Calculated properties

Task: estimate the LDA result for MgAlGaO4 (space group Cmc21, No. 36) (remark: doubtful: it includes the strain energy of another functional's geometry).
Answer: energy of mixing from MgAl2O4 and MgGa2O4 in the Cmcm structure 6.225 meV/atom